{"compound": "AlN", "system": "nitrogen antisite on the aluminum site (N_Al), charge -2, spin 1, about Cs symmetry, nucleus: Al with 4 N at 1.81 to 1.96 Å, 2.41 Å from the atom with the most spin", "method": "DD-PBE0 on HSE06 geometries", "²⁷Al CQ [MHz]": -10.6, "integrated spin magnetization in the atom's Voronoi volume [electrons]": 0.016}
{"compound": "interstitial-type H defect near the boundary of non-crystalline Al2O3 on non-crystalline In3GaZn2O8", "system": "d = 3.2 Å from interface 1 into a-Al2O3, bonding: 1 O (q = +1), 3 Al (q = -1)", "method": "HISS", "remark": "one site in one model; one charge is only metastable; the same calculation in HSE06 missed its lab check", "Fermi level above the amorphous In3GaZn2O8 VBM at which charge states +1 and 0 have equal formation energy [eV]": 5.95, "Fermi level above the amorphous In3GaZn2O8 VBM at which charge states +1 and -1 have equal formation energy [eV]": 4.36}
{"compound": "AlMe2Cl adsorbed on β-Si3N4(0001) with 6.0 F and 6.0 NH per nm²", "system": "adsorbed as the whole molecule, 0.67 per square nanometre", "method": "ωB97M-V//r2SCAN+rVV10", "remark": "not checked against measurements; counts from the monomer, though the vapour can be largely dimers", "Ead (negative values indicate attraction to the surface) [eV]": -0.92}
{"compound": "RuAl", "space_group": "Pm-3m", "system": "step edge parallel to [001] between (110) terraces, (320) vicinal, 10.5 Å terraces, step height 1 layer, no reconstruction, 2nd-lowest-energy edge termination (PBEsol, midpoint μ), min. CN = 8 at Ru, Al deficit 0.5 atoms/period vs bulk + terraces", "method": "RPBE on rescaled PBEsol geometries", "remark": "such dipoles came out smaller than the few measured ones", "electric dipole moment of one repeat length of step (positive for work function change ΔΦ < 0) [D]": 0.169}
{"compound": "OH-terminated disordered RuO2 layer on Ru(0001) at 3.8 OH/nm², modelling native ruthenium oxide", "system": "HfCl4 adsorbed on a full inhibitor layer of (dimethylamino)trimethylsilane (bound by SiMe3(NMe2) + H* → SiC3H9* + C2H7N; 2.5 per nm²), less one molecule per cell,, lateral cell area: 1.57 nm²", "method": "optB88-vdW//r2SCAN+rVV10", "remark": "not checked against measurements; its electronic state is in doubt; one patch of a glass that a learned potential made", "energy change on adsorption of the intact molecule (negative if bound) [eV]": -2.38}
{"compound": "gaseous SFBr", "system": "name: bromofluorosulfur", "method": "ωB97X-D3(BJ)", "zero-point energy [eV]": 0.094}
{"compound": "monoclinic HfO2", "space_group": "P21/c", "system": "tungsten replacing hafnium (W_Hf), total spin moment of 0 μB in the +2 charge state and 1 μB in the +1 charge state", "method": "hybrid DFT (HSE06)", "remark": "the host also self-traps holes; such values missed their lab check", "full width at half maximum of the emission band at 0 K for hole capture at charge +1 [eV]": 0.53}
{"compound": "diamond cubic Si", "space_group": "Fd-3m", "system": "B on Si's site next to interstitial H, charge 0, C3v symmetry, local vibrational mode: the 3rd highest of 3", "method": "DFT (r2SCAN)", "wave number within the harmonic approximation [cm⁻¹]": 547, "harmonic mode frequency ω (64-site supercell, Brillouin zone sampled at one point) [cm⁻¹]": 576, "harmonic vibrational frequency with the defect's ¹¹B replaced by ¹⁰B [cm⁻¹]": 565}